CsIrPtSi2 (I-4m2) by r²SCAN -> formation energy -0.56 eV/atom
Ba1 S5 Si2 (Fd-3m, #227) by r²SCAN -> formation energy -1.28 eV/atom
Co15 Cu1 Pb1 S32 Zn7 (R3m, #160) by r²SCAN -> formation energy -0.60 eV/atom
Ca1 Se1 Sr1 Te1 (R3m, #160) by r2SCAN+rVV10 -> formation energy -2.15 eV/atom
CuVO3 (C2/m) by r2SCAN+U -> formation energy -1.78 eV/atom
K5 Pd7 Sc5 Te19 (Pm, #6) by r2SCAN+rVV10 -> formation energy -0.95 eV/atom
InS (P-6m2) by rev-vdW-DF2 -> formation energy -0.55 eV/atom [experiment: InS (Pnnm): formation enthalpy -140.6 kJ/mol, or -0.7286 eV/atom (298 K)]
La7YBi7IO32 (P1), no spin by r²SCAN -> formation energy -2.11 eV/atom
Ni1 Pt3 W2 (Pmma, #51) by r²SCAN -> formation energy -0.28 eV/atom
Ba8 O6 Sn1 (Amm2, #38) by r²SCAN -> formation energy -2.22 eV/atom
C3 Sn1 Ti2 V2 (P6$_3$/mmc, #194) by r²SCAN -> formation energy -0.70 eV/atom
B1 N1 O1 Ra1 (R-3c, #167) by r2SCAN+D4 -> formation energy -1.99 eV/atom
Ba2 Ni1 O5 Zn1 (P-62m, #189) by r2SCAN+U -> formation energy -2.01 eV/atom
B1 K1 Pt2 (P4/mmm, #123) by r2SCAN+rVV10 -> formation energy -0.23 eV/atom
ZnPt17S36 (P2/m) by HSE06+D3 -> formation energy -0.40 eV/atom
RbBa2PBr2 (P63/mmc) by r²SCAN -> formation energy -1.89 eV/atom
Cu2 Ni9 V3 (Cmmm, #65) by r²SCAN -> formation energy -0.15 eV/atom
K1 Pd2 (P6$_3$/mmc, #194) by r²SCAN -> formation energy -0.03 eV/atom
Fe1 Gd1 Sc30 Se32 Te16 (Fmm2, #42) by r2SCAN+rVV10 -> formation energy -1.71 eV/atom
H6 Na2 O6 Pb1 (R-3, #148) by r2SCAN+rVV10 -> formation energy -1.27 eV/atom
Au1 O4 Re1 (Cmcm, #63) by r²SCAN -> formation energy -1.20 eV/atom
Ca1 O4 Si1 Sr1 (Pnma, #62) by r²SCAN -> formation energy -3.31 eV/atom
Ga1 Na1 Si2 Te6 (I4/mcm, #140) by GGA-PBEsol -> formation energy -0.22 eV/atom
C12 Hf19 Te5 (P3m1, #156) by r²SCAN -> formation energy -0.92 eV/atom